DFT results

| formula | system | functional | remark | log10 of the uptake rate on Ru covered with H relative to that on SiO₂, 150 °C | log10 of the uptake rate on Ru covered with H relative to that on SiO₂, 250 °C | log10 of the uptake rate on Ru covered with H relative to that on SiO₂, 350 °C |
|---|---|---|---|---|---|---|
| Ru(0001) covered by a full monolayer of H in fcc hollows, compared with amorphous SiO₂ at 4.1 OH nm⁻² | initial uptake of bis(cyclopentadienyl)ruthenium with no inhibitor, at 10 Pa precursor | transition-state theory on rev-vdW-DF2//r2SCAN+rVV10 (no better than guessing on published processes) | this method missed its lab check on sticking probabilities; first steps on ideal surfaces, not a film's selectivity; one patch of a glass that a learned potential made; the slab has a lower form; this approach missed its lab check on selectivity; uptake on H-covered Ru may be too high | 3.8 | 2.3 | 1.3 |